Computed values

- Si-I, interstitial hydrogen atom complexed with a substitutional antimony dopant, charge 0, atom: Si with 1 H at 1.56 Å, 3 Si at 2.33 Å and 1 Sb at 2.88 Å, 1.6 Å from the defect: r2SCAN ΔSCF (remark: such values missed their lab check; one k-point can split like atoms by about 0.3 eV; the frozen core may make Si's shifts 10 to 20% too large; it gave Si-H's shift the wrong sign) Si 2p BE shift vs. pristine crystal -0.14 eV
- SiO$_2$/Si(001) under 1.5% biaxial compressive strain, Si atom (bonded to 1 H at 1.60 Å and 3 Si at 2.32 to 2.33 Å; bonded to the added H; 8.7 Å into the Si from the interface) at interstitial H (charge +1; 8.1 Å into the Si from the interface) in a stack: HSE06 ΔSCF (remark: atoms' shifts narrowly missed their lab check; one small model of the interface; the frozen core made Si's shifts 12% too large in test molecules) ΔE$_B$(Si 2p) referenced to the mean E$_B$ inside the Si without the defect 1.15 eV
- SiO$_2$/4H-SiC (polar faces), Si atom (bonded to 4 C at 1.84 to 1.87 Å; bonded to the added C; 3.5 Å into the 4H-SiC from the interface at the C face (000-1) of 4H-SiC) at interstitial C (charge +2; 5.3 Å into the 4H-SiC from the interface at the C face (000-1) of 4H-SiC) in a stack: r2SCAN ΔSCF on HSE06 geometries (remark: atoms' shifts narrowly missed their lab check; one small model of the interface; the frozen core made Si's shifts 12% too large in test molecules) Si 2p core-level shift relative to the same atom in the defect-free structure 1.05 eV